Relaxed structures from a DFT study of CH2NC adsorbed on Si/Ti-terminated C54-TiSi2(131) (axes a < b < c)

They can include metastable forms and reference structures, such as a clean host or a free molecule. Learned potentials proposed many of the starting structures, and made any amorphous part.

A slab (C2H2NSi48Ti24), relaxed in rev-vdW-DF2 with the first 36 atoms held:
77
Lattice="11.2998 0 0 -0.3276 9.7828 0 0 0 25" pbc="T T F"
Ti 2.534 0.134 6.02
Si -0.004 1.211 6
Si 8.731 2.317 6.04
Ti 6.192 3.394 6.02
Si 3.653 4.472 6
Si 1.088 5.578 6.04
Ti 9.849 6.655 6.02
Si 7.311 7.733 6
Si 4.746 8.839 6.04
Si 6.667 0.95 6.575
Si 4.103 2.057 6.615
Ti 1.564 3.134 6.596
Si 10.325 4.211 6.575
Si 7.76 5.317 6.615
Ti 5.221 6.395 6.596
Si 2.682 7.472 6.575
Si 0.117 8.578 6.615
Ti 8.879 9.656 6.596
Si 4.083 0.167 8.302
Si 1.518 1.274 8.342
Ti 10.279 2.351 8.322
Si 7.74 3.428 8.302
Si 5.175 4.535 8.342
Ti 2.636 5.612 8.322
Si 0.098 6.689 8.302
Si 8.832 7.796 8.342
Ti 6.294 8.873 8.322
Si 8.189 1.013 8.918
Ti 5.651 2.09 8.898
Si 3.112 3.168 8.878
Si 0.547 4.274 8.918
Ti 9.308 5.351 8.898
Si 6.769 6.428 8.878
Si 4.204 7.535 8.918
Ti 1.666 8.612 8.898
Si 10.427 9.69 8.878
Si 0.521 2.385 10.617
Si 4.17 5.642 10.614
Si 7.822 8.916 10.622
Si 5.597 0.254 10.679
Ti 3.047 1.321 10.675
Si 9.251 3.504 10.659
Ti 6.694 4.581 10.657
Si 1.615 6.781 10.681
Ti 10.359 7.852 10.678
Ti 9.723 1.034 11.222
Si 7.22 2.141 11.183
Ti 2.074 4.308 11.249
Si 10.857 5.405 11.162
Ti 5.738 7.563 11.216
Si 3.237 8.671 11.182
Si 0.948 -0.001 11.295
Si 4.602 3.261 11.29
Si 8.243 6.533 11.255
Si 8.28 4.543 12.808
Ti 7.146 0.272 12.886
Si 4.687 1.269 12.901
Si 2.015 2.43 12.943
Ti 3.191 6.814 12.879
Si 0.683 7.82 12.931
Ti 10.789 3.589 12.965
Si 5.652 5.722 12.976
Si 9.302 8.973 12.968
Si -0.028 1.034 13.493
Si 8.728 2.127 13.516
Ti 6.211 3.249 13.452
Si 3.7 4.298 13.503
Si 1.271 5.411 13.502
Ti 9.852 6.456 13.529
Si 7.27 7.555 13.485
Ti 2.226 9.78 13.461
Si 4.776 8.635 13.552
C 11.106 4.898 14.516
N 10.476 5.709 15.408
C 10.463 5.755 16.696
H 9.836 6.5 17.186
H 11.064 5.058 17.288

A slab (C2H2NSi48Ti24), relaxed in rev-vdW-DF2 with the first 36 atoms held:
77
Lattice="11.2998 0 0 -0.3276 9.7828 0 0 0 25" pbc="T T F"
Ti 2.534 0.134 6.02
Si -0.004 1.211 6
Si 8.731 2.317 6.04
Ti 6.192 3.394 6.02
Si 3.653 4.472 6
Si 1.088 5.578 6.04
Ti 9.849 6.655 6.02
Si 7.311 7.733 6
Si 4.746 8.839 6.04
Si 6.667 0.95 6.575
Si 4.103 2.057 6.615
Ti 1.564 3.134 6.596
Si 10.325 4.211 6.575
Si 7.76 5.317 6.615
Ti 5.221 6.395 6.596
Si 2.682 7.472 6.575
Si 0.117 8.578 6.615
Ti 8.879 9.656 6.596
Si 4.083 0.167 8.302
Si 1.518 1.274 8.342
Ti 10.279 2.351 8.322
Si 7.74 3.428 8.302
Si 5.175 4.535 8.342
Ti 2.636 5.612 8.322
Si 0.098 6.689 8.302
Si 8.832 7.796 8.342
Ti 6.294 8.873 8.322
Si 8.189 1.013 8.918
Ti 5.651 2.09 8.898
Si 3.112 3.168 8.878
Si 0.547 4.274 8.918
Ti 9.308 5.351 8.898
Si 6.769 6.428 8.878
Si 4.204 7.535 8.918
Ti 1.666 8.612 8.898
Si 10.427 9.69 8.878
Si 0.511 2.396 10.638
Si 4.181 5.643 10.616
Si 7.828 8.904 10.617
Si 5.597 0.254 10.674
Ti 3.045 1.335 10.7
Si 9.258 3.515 10.683
Ti 6.706 4.585 10.673
Si 1.62 6.772 10.664
Ti 10.351 7.844 10.654
Ti 9.724 1.037 11.197
Si 7.22 2.142 11.18
Ti 2.082 4.3 11.218
Si 10.886 5.406 11.186
Ti 5.742 7.567 11.227
Si 3.215 8.669 11.172
Si 0.928 0.002 11.251
Si 4.603 3.271 11.302
Si 8.262 6.523 11.287
Si 0.634 7.788 12.809
Ti 7.162 0.282 12.883
Si 4.673 1.265 12.934
Ti 10.799 3.548 12.897
Si 8.34 4.532 12.893
Si 5.659 5.694 12.947
Si 1.994 2.475 12.99
Ti 3.162 6.851 12.972
Si 9.32 8.986 12.974
Si 11.219 1.064 13.473
Si 8.759 2.105 13.531
Ti 6.213 3.251 13.459
Si 3.635 4.296 13.523
Si 1.098 5.384 13.541
Ti 9.867 6.507 13.454
Si 7.349 7.554 13.484
Si 4.927 8.608 13.523
Ti 2.201 9.751 13.506
C 3.302 8.096 14.556
N 2.738 9.008 15.346
C 3.498 0.478 15.631
H 4.578 0.681 15.672
H 2.842 1.093 16.25

A slab (C2H2NSi48Ti24), relaxed in rev-vdW-DF2 with the first 36 atoms held:
77
Lattice="11.2998 0 0 -0.3276 9.7828 0 0 0 25" pbc="T T F"
Ti 2.534 0.134 6.02
Si -0.004 1.211 6
Si 8.731 2.317 6.04
Ti 6.192 3.394 6.02
Si 3.653 4.472 6
Si 1.088 5.578 6.04
Ti 9.849 6.655 6.02
Si 7.311 7.733 6
Si 4.746 8.839 6.04
Si 6.667 0.95 6.575
Si 4.103 2.057 6.615
Ti 1.564 3.134 6.596
Si 10.325 4.211 6.575
Si 7.76 5.317 6.615
Ti 5.221 6.395 6.596
Si 2.682 7.472 6.575
Si 0.117 8.578 6.615
Ti 8.879 9.656 6.596
Si 4.083 0.167 8.302
Si 1.518 1.274 8.342
Ti 10.279 2.351 8.322
Si 7.74 3.428 8.302
Si 5.175 4.535 8.342
Ti 2.636 5.612 8.322
Si 0.098 6.689 8.302
Si 8.832 7.796 8.342
Ti 6.294 8.873 8.322
Si 8.189 1.013 8.918
Ti 5.651 2.09 8.898
Si 3.112 3.168 8.878
Si 0.547 4.274 8.918
Ti 9.308 5.351 8.898
Si 6.769 6.428 8.878
Si 4.204 7.535 8.918
Ti 1.666 8.612 8.898
Si 10.427 9.69 8.878
Si 0.508 2.388 10.637
Si 4.184 5.637 10.614
Si 1.656 6.725 10.604
Ti 10.364 7.822 10.629
Si 7.81 8.918 10.577
Si 5.597 0.271 10.698
Ti 3.043 1.327 10.673
Si 9.243 3.533 10.708
Ti 6.703 4.586 10.677
Si 7.222 2.151 11.195
Ti 2.089 4.287 11.221
Si 10.893 5.401 11.195
Ti 5.749 7.564 11.225
Si 3.277 8.656 11.167
Ti 9.728 1.04 11.262
Si 4.612 3.252 11.279
Si 8.263 6.526 11.266
Si 0.623 9.751 11.265
Si 0.778 7.69 12.757
Ti 7.125 0.267 12.895
Si 4.658 1.275 12.944
Ti 10.765 3.577 12.925
Ti 3.154 6.771 12.87
Si 9.175 8.943 12.872
Si 1.986 2.478 13.018
Si 8.325 4.588 12.966
Si 5.654 5.719 12.973
Si 11.217 1.17 13.404
Si 8.659 2.189 13.543
Ti 6.188 3.267 13.461
Si 3.624 4.293 13.494
Ti 9.927 6.644 13.493
Si 7.24 7.576 13.532
Si 4.71 8.647 13.501
Ti 2.166 9.739 13.523
Si 1.148 5.319 13.593
C 10.665 8.399 14.161
N -0.006 9.591 14.559
C 1.126 9.581 15.437
H 1.539 0.732 16.008
H 1.186 8.672 16.044

A slab (C2H2NSi48Ti24), relaxed in rev-vdW-DF2 with the first 36 atoms held:
77
Lattice="11.2998 0 0 -0.3276 9.7828 0 0 0 25" pbc="T T F"
Ti 2.534 0.134 6.02
Si -0.004 1.211 6
Si 8.731 2.317 6.04
Ti 6.192 3.394 6.02
Si 3.653 4.472 6
Si 1.088 5.578 6.04
Ti 9.849 6.655 6.02
Si 7.311 7.733 6
Si 4.746 8.839 6.04
Si 6.667 0.95 6.575
Si 4.103 2.057 6.615
Ti 1.564 3.134 6.596
Si 10.325 4.211 6.575
Si 7.76 5.317 6.615
Ti 5.221 6.395 6.596
Si 2.682 7.472 6.575
Si 0.117 8.578 6.615
Ti 8.879 9.656 6.596
Si 4.083 0.167 8.302
Si 1.518 1.274 8.342
Ti 10.279 2.351 8.322
Si 7.74 3.428 8.302
Si 5.175 4.535 8.342
Ti 2.636 5.612 8.322
Si 0.098 6.689 8.302
Si 8.832 7.796 8.342
Ti 6.294 8.873 8.322
Si 8.189 1.013 8.918
Ti 5.651 2.09 8.898
Si 3.112 3.168 8.878
Si 0.547 4.274 8.918
Ti 9.308 5.351 8.898
Si 6.769 6.428 8.878
Si 4.204 7.535 8.918
Ti 1.666 8.612 8.898
Si 10.427 9.69 8.878
Si 5.678 0.179 10.563
Ti 3.055 1.323 10.648
Si 0.506 2.412 10.608
Si 4.15 5.639 10.64
Si 7.851 8.884 10.607
Si 9.248 3.538 10.707
Ti 6.686 4.585 10.691
Si 1.587 6.797 10.702
Ti 10.355 7.856 10.678
Ti 9.739 1.045 11.216
Si 7.249 2.146 11.18
Si 10.865 5.418 11.192
Ti 5.745 7.521 11.22
Si 3.26 8.682 11.155
Si 0.954 0.02 11.252
Si 4.615 3.229 11.292
Ti 2.075 4.314 11.305
Si 8.264 6.502 11.277
Si 4.803 1.109 12.667
Ti 7.167 0.243 12.849
Si 1.95 2.438 12.936
Ti 10.792 3.542 12.901
Ti 3.106 6.918 12.88
Si 0.659 7.881 12.945
Si 8.299 4.513 12.998
Si 5.525 5.66 13.017
Si 9.311 8.991 12.975
Ti 2.648 0.106 13.462
Si 11.248 1.066 13.504
Si 8.738 2.114 13.52
Ti 6.146 3.114 13.524
Ti 9.813 6.532 13.454
Si 7.247 7.495 13.459
Si 0.941 5.544 13.558
Si 4.86 8.564 13.604
Si 3.265 4.623 13.691
C 3.669 1.657 14.247
N 4.421 2.661 14.715
C 3.674 3.755 15.349
H 2.811 3.397 15.933
H 4.331 4.384 15.968

A slab (C2H2NSi48Ti24), relaxed in rev-vdW-DF2 with the first 36 atoms held:
77
Lattice="11.2998 0 0 -0.3276 9.7828 0 0 0 25" pbc="T T F"
Ti 2.534 0.134 6.02
Si -0.004 1.211 6
Si 8.731 2.317 6.04
Ti 6.192 3.394 6.02
Si 3.653 4.472 6
Si 1.088 5.578 6.04
Ti 9.849 6.655 6.02
Si 7.311 7.733 6
Si 4.746 8.839 6.04
Si 6.667 0.95 6.575
Si 4.103 2.057 6.615
Ti 1.564 3.134 6.596
Si 10.325 4.211 6.575
Si 7.76 5.317 6.615
Ti 5.221 6.395 6.596
Si 2.682 7.472 6.575
Si 0.117 8.578 6.615
Ti 8.879 9.656 6.596
Si 4.083 0.167 8.302
Si 1.518 1.274 8.342
Ti 10.279 2.351 8.322
Si 7.74 3.428 8.302
Si 5.175 4.535 8.342
Ti 2.636 5.612 8.322
Si 0.098 6.689 8.302
Si 8.832 7.796 8.342
Ti 6.294 8.873 8.322
Si 8.189 1.013 8.918
Ti 5.651 2.09 8.898
Si 3.112 3.168 8.878
Si 0.547 4.274 8.918
Ti 9.308 5.351 8.898
Si 6.769 6.428 8.878
Si 4.204 7.535 8.918
Ti 1.666 8.612 8.898
Si 10.427 9.69 8.878
Si 0.521 2.383 10.62
Si 4.168 5.645 10.619
Si 7.821 8.912 10.634
Si 5.6 0.257 10.678
Ti 3.044 1.326 10.677
Si 9.257 3.511 10.666
Ti 6.69 4.588 10.662
Si 1.608 6.779 10.678
Ti 10.357 7.859 10.687
Ti 9.721 1.034 11.207
Si 7.224 2.144 11.185
Ti 2.082 4.306 11.223
Si 10.867 5.404 11.172
Ti 5.734 7.559 11.197
Si 3.24 8.67 11.181
Si 0.947 0.003 11.293
Si 4.603 3.261 11.289
Si 8.249 6.533 11.298
Si 8.283 4.534 12.8
Ti 7.126 0.271 12.89
Si 4.681 1.271 12.887
Si 2.008 2.445 12.948
Ti 3.173 6.808 12.877
Si 0.703 7.809 12.896
Ti 10.786 3.587 12.985
Si 5.67 5.747 13.022
Si 9.268 9.008 12.995
Ti 6.205 3.251 13.449
Si -0.033 1.025 13.488
Si 8.73 2.1 13.537
Si 3.691 4.303 13.484
Si 1.26 5.365 13.505
Ti 9.855 6.479 13.514
Si 7.279 7.576 13.527
Si 4.785 8.605 13.532
Ti 2.224 9.779 13.459
C 10.984 4.865 14.551
N 10.509 5.798 15.387
H 8.532 5.051 15.694
C 9.203 5.923 15.721
H 8.952 6.741 16.397
